HfO2 (polar orthorhombic, Pca2_1) co-doped with Al on 6.25% and Sc on 6.25% of cation sites, with charge-compensating vacancies on 3.12% of the O sublattice, fully relaxed, single Hf28Al2Sc2O62 SQS; r2SCAN+rVV10; CN_eff(Al): 5.4; mean Al bond length: 1.919 Å; CN_eff(Hf): 6.5; mean Hf bond length: 2.120 Å; CN_eff(Sc): 6.4; mean Sc bond length: 2.137 Å
single gas-phase pair of neutral Si and Tl atoms, lowest-energy state found, zero impact parameter, as a function of c.m. collision energy; scalar-relativistic MP2 (remark: not checked against measurements; lacks spin-orbit coupling, which matters here); minimum approach distance at an energy of 1 eV: 1.945 Å; minimum approach distance at an energy of 3 eV: 1.817 Å; minimum approach distance at an energy of 10 eV: 1.596 Å; minimum approach distance at an energy of 30 eV: 1.348 Å; minimum approach distance at an energy of 100 eV: 1.069 Å